Calculated properties

| formula | space group | method | remark | E_form [eV atom⁻¹] |
|---|---|---|---|---|
| monoclinic Pt₃Co₂Fe | Cm | HSE06 hybrid DFT | - | -0.33 |
| cubic Fe₃Cr | Pm3̄n | HSE06 hybrid DFT | doubtful: it includes the strain energy of another functional's geometry | 0.13 |
| BaZrSn2O6 | P4mm | OFR2 | - | -2.39 |
| cubic PdRuSb | F4̄3m | PET-OMat-S (machine-learned potential) | - | -0.04 |
| tetragonal Zn₂SnPb₂Se₅ | I4mm | DFT (PBEsol) | - | -0.37 |
| hexagonal Ni₇Pd | P6̄m2 | HSE06 hybrid DFT | doubtful: the cell isn't fully relaxed | -0.10 |
| tetragonal Mg₄BaGeSi₂ | P4/mmm | HSE06 hybrid DFT | doubtful: it includes the strain energy of another functional's geometry | -0.37 |
| HfCr2N | Cmmm | SevenNet-l3i5 (machine-learned potential) | - | -0.42 |
| trigonal HfZrN₂ | P3m1 | r2SCAN meta-GGA | - | -2.00 |
| Ba6NiCu | P-31c | BEEF-vdW | - | -0.04 |
| orthorhombic TaLu₂AlO₇ | Cmcm | MACE-MPA-0 (machine-learned potential) | - | -3.16 |
| ScAlSi2 | P-3m1 | RPA@r2SCAN | doubtful: it includes the strain energy of another functional's geometry | -0.30 |
| rhombohedral Al₄N₃P | R3m | HSE06 hybrid DFT | doubtful: it includes the strain energy of another functional's geometry | -1.06 |
| trigonal Al₆Cu₃Ag | P3m1 | r2SCAN meta-GGA | - | -0.12 |
| rhombohedral ZrHfCSi | R3m | DFT (PBEsol) | - | -0.79 |
| tetragonal AgBaPO₄ | P4̄2₁m | vdW-DF-C09 | doubtful: it relaxed to a cell whose proportions differ from the given one's by over 8% | -2.09 |
| monoclinic Al₃GaInY₂As₇ | Cm | DFT (PBEsol) | - | -0.46 |
| hexagonal AuNi₃ | P6₃/mmc | DFT (PBEsol) | - | 0.10 |
| orthorhombic SnCu₂C₂ | Imm2 | rev-vdW-DF2 | - | 1.01 |
| rhombohedral SnGe₃Te₄ | R3̄m | DFT (PBEsol) | - | -0.13 |
| tetragonal Ni₄HfS₄ | I4̄2m | HSE06 hybrid DFT | - | -0.47 |
| Rb2LiAgBr2Cl2 | Pmm2 | r2SCAN meta-GGA | doubtful: it includes the strain energy of another functional's geometry | -1.69 |
| monoclinic AlInN₂ | C2/m | PET-OMAD-S (machine-learned potential) | - | -0.44 |
| Sc6ZrSnO2 | Cm | HSE06 hybrid DFT | - | -1.37 |